Calculated properties

The Zr_Hf–V_O complex in m-hafnium oxide (O site in a shell of 4 Hf, mean radius 2.20 Å, charge states +1 and 0 with net moments of 1 μB and 0 μB respectively, the +1 state being metastable) was studied in HSE06 + one-dimensional multiphonon theory (remark: other routes probably dominate; such values missed their lab check badly, and real capture can be far faster), where its direct non-radiative multiphonon capture cross-section for electrons at 300 K, defect initially in charge state +1 equals 3.4e-17 cm², its direct non-radiative multiphonon capture cross-section for electrons at 150 K, defect initially in charge state +1 equals 1.3e-17 cm², its direct non-radiative multiphonon capture cross-section for electrons at 450 K, defect initially in charge state +1 equals 1e-16 cm², its electron trapping coefficient at 300 K via direct multiphonon emission, trap charge state +1 prior to capture equals 3.2e-10 cm³/s and its local Arrhenius activation energy of the electron-capture cross-section σn at about 300 K, trap charge +1 before capture equals 0.06 eV.